Crystal; Symmetry; Case; Functional; Remark; Result
PX-phase O3PbTi; -; In replacing Pb (InPb), on 1 of 8 sublattice sites; r2SCAN meta-GGA; -; "net magnetic moment of the simulation cell (spin only) 1 Bohr magnetons; highest spin magnetic moment among all atomic sites 0.106 Bohr magnetons"
ordered In0.75Ga0.25N; P3m1; neutral vacant N site (VN) (site 2 of 4), 32 atoms per supercell; DFT (PBEsol); doubtful; "net magnetic moment of the simulation cell (spin only) 0.397 Bohr magnetons; highest spin magnetic moment among all atomic sites 0.026 Bohr magnetons"
NY; P6_3/mmc; Si replacing N (SiN), on 1 of 24 sublattice sites; DFT (PBEsol); -; "net magnetic moment of the simulation cell (spin only) 1 Bohr magnetons; highest spin magnetic moment among all atomic sites 0.274 Bohr magnetons"
HfO8Ti2Zr; Imm2; Al replacing Ti (AlTi) (site 2 of 2), x_Al = 25%; mBJ; doubtful; net magnetic moment of the simulation cell (spin only) 1 Bohr magnetons
Li2NbBiO6; R3; Ti substituting for Bi, 1 in 4; DFT-LDA; doubtful; net magnetic moment of the simulation cell (spin only) 0.998 Bohr magnetons
HfZrO4; Cmmm; Cu substituting for Zr, 1 in 4; DFT (PBEsol); doubtful: the moment doesn't fit the electron count, so bands are partly filled on this k-mesh; "net magnetic moment of the simulation cell (spin only) 0.843 Bohr magnetons; highest spin magnetic moment among all atomic sites 0.314 Bohr magnetons"
ordered Ga0.5Al0.5N; P3m1; neutral Ga interstitial (Ga_i), 32 atoms per supercell; DFT (PBE); doubtful: the moment doesn't fit the electron count, so bands are partly filled on this k-mesh; "net magnetic moment of the simulation cell (spin only) 0.873 Bohr magnetons; highest spin magnetic moment among all atomic sites 0.178 Bohr magnetons"
Al2AsGa3P4; Cm; neutral Ga-on-P antisite defect (GaP) (site 3 of 4), 30 atoms per supercell; DFT-LDA; doubtful: the moment doesn't fit the electron count, so bands are partly filled on this k-mesh; "net magnetic moment of the simulation cell (spin only) 0.518 Bohr magnetons; highest spin magnetic moment among all atomic sites 0.166 Bohr magnetons"